Calculated properties

r²SCAN+rVV10 shifted to the HSE06 gap run on triclinic C12H12F5NO4Ti (space group P-1) finished: index of refraction at 6° to the a-axis for a wavelength of 589 nm = 1.63, 589 nm refractive index along an indicatrix axis inclined at 34° to b = 1.79, index of refraction at 589 nm for light polarized 17° from the c-axis = 1.84